DFT results

substitutional silicon (Si_Ga) with additional hydrogen near the a-SiO2/a-InGaZnO4 heterointerface, z = 2.5 Å into amorphous InGaZnO4, with z = 0 at interface 1 by r²SCAN (remark: one site in one model; shallow levels aren't counted) → stable charge across the gap of amorphous InGaZnO4 2 e